First-principles data

Formula, System, Functional, Remark, Result
"TiN(111)/t-Hf0.5Zr0.5O2(100)/TiN(111) capacitor (P42/nmc film, Ti-terminated electrodes) under short-circuit boundary conditions", "8 cation planes thick, ordered alloy, clamped to the polar phase's lattice, pseudocubic indices, fourfold axis in the plane along the polar phase's long axis, rock-salt TiN strained to fit the film, abrupt single-domain model, at the narrower of its two interfaces", r2SCAN+rVV10, not checked against measurements, "areal density of O(film)–Ti(electrode) contacts 22.7 per nm²; minimum distance between O in the film and Ti in the electrode 2.08 angstrom; avg. contact length, film O to electrode Ti 2.19 angstrom; areal density of Zr(film)–Ti(electrode) contacts 13.9 per nm²; minimum distance between Zr in the film and Ti in the electrode 2.88 angstrom; avg. contact length, film Zr to electrode Ti 3.37 angstrom"
"TiN(111)/t-HfO2(100)/TiN(111) capacitor (P42/nmc film, Ti-terminated electrodes) under short-circuit boundary conditions", "8 cation planes thick, clamped to the polar phase's lattice, pseudocubic indices, fourfold axis in the plane along the polar phase's long axis, rock-salt TiN strained to fit the film, abrupt single-domain model, at the narrower of its two interfaces", r2SCAN+rVV10, not checked against measurements, "areal density of O(film)–Ti(electrode) contacts 22.9 per nm²; minimum distance between O in the film and Ti in the electrode 2.09 angstrom; avg. contact length, film O to electrode Ti 2.17 angstrom; areal density of Hf(film)–Ti(electrode) contacts 25.5 per nm²; minimum distance between Hf in the film and Ti in the electrode 2.81 angstrom; avg. contact length, film Hf to electrode Ti 3.33 angstrom"